L12 Ir3Ta by optB88-vdW -> enthalpy of formation -0.7 eV atom⁻¹
cubic AlRh3Y (#221) by LDA -> enthalpy of formation -0.3 eV atom⁻¹
cubic NbTa (#221) by PET-OMat-S (machine-learned potential) -> enthalpy of formation 0.0 eV atom⁻¹
tetragonal MgPb2S2Se (#139) by PBEsol -> enthalpy of formation -0.8 eV atom⁻¹
hexagonal AgGa2Ti (#187) by PET-OMat-S (machine-learned potential) -> enthalpy of formation -0.2 eV atom⁻¹
trigonal C3Ta2V (#164) by PBEsol -> enthalpy of formation -0.6 eV atom⁻¹
epsilon-titanium(II) hydride by PBE -> enthalpy of formation -0.5 eV atom⁻¹; vs experiment: formation enthalpy -144.3 kJ/mol, or -0.4985 eV/atom (298.15 K)
cubic Ba3CdO4 (#221) by LDA -> enthalpy of formation -2.3 eV atom⁻¹
cubic AuLi2Sn (#216) by LDA -> enthalpy of formation -0.6 eV atom⁻¹
RuIrSi2 (P4/mmm) by PBEsol -> enthalpy of formation -0.5 eV atom⁻¹
tetragonal BN2Sb (#115) by PET-OMAD-S (machine-learned potential) -> enthalpy of formation 0.3 eV atom⁻¹
trigonal Cu2Sb2Sr (#164) by PBE -> enthalpy of formation -0.3 eV atom⁻¹